Simulation summary

Calculations on CrMo [Pm-3m] with LDA (remark: doubtful) yield a density of states within about 0.4 eV of the Fermi level of 0.708 states/eV per atom.